With DFT (r2SCAN), we obtain for an In atom (bonded to 6 O; to 5 O without the defect; 3.98 Å from the defect) at an O vacancy holding one H (charge -1; as H on metal; the missing O was bonded to 1 In and 2 Zn; nearest metals Zn at 1.2 Å, In at 1.9 Å, Zn at 2.1 Å, Ga at 3.1 Å and Zn at 3.7 Å) in a-InGaZnO4 at a low density of 5.53 g/cm³ (remark: not checked against measurements; a learned potential made the glass; metals trap two of the electrons, and in HSE06 such forms are almost never as stable as charge +1; includes a lasting rearrangement of the glass; without the cell's charged background, about 0.2 eV higher per unit of positive charge; with the core hole its sign may differ) an initial-state In 1s core-level shift (CLS) from the mean In binding energy in the defect-free film of -0.23 eV and a defect-induced initial-state shift in the In 1s binding energy of the same atom of -0.44 eV.